Computed values

| crystal | symmetry | system | method | result |
|---|---|---|---|---|
| Ag2MgSiTe4 | I-42m, no. 121 | 300 K | r2SCAN+rVV10 | lattice contribution to the thermal conductivity 0.97 W/(m K); lattice thermal conductivity κ$_{l}$ in the absence of isotopic disorder 0.99 W/(m K); κ$_{ph}$ with boundary scattering for 100 nm grains 0.75 W/(m K); lattice contribution to the thermal diffusivity 0.76 mm²/s; volumetric heat capacity at constant volume 1.28 MJ/(m³ K); anharmonic phonon line width in % of frequency (heat-capacity-weighted average) 4.3 |
| cotunnite hafnium(IV) oxide | #62 | at 600 K | r2SCAN | lattice contribution to the thermal conductivity 4.0 W/(m K); lattice thermal conductivity κ$_{l}$ in the absence of isotopic disorder 4.0 W/(m K); κ$_{ph}$ with boundary scattering for 100 nm grains 3.6 W/(m K); lattice contribution to the thermal diffusivity 1.0 mm²/s; volumetric heat capacity at constant volume 3.85 MJ/(m³ K); anharmonic phonon line width in % of frequency (heat-capacity-weighted average) 4.7 |
| AgGaSe$_{4}$Sn | #82 | at 300 K | r2SCAN+rVV10 | phonon thermal conductivity along the a axis 2.0 W/(m K); lattice thermal conductivity κ$_{l}$ in the b direction 2.0 W/(m K); lattice thermal conductivity along the c axis 2.2 W/(m K) |
| GaS | R3m | at 600 K | r2SCAN+rVV10 | phonon thermal conductivity along the a axis 17 W/(m K); lattice thermal conductivity κ$_{l}$ in the b direction 17 W/(m K); lattice thermal conductivity along the c axis 1.2 W/(m K) |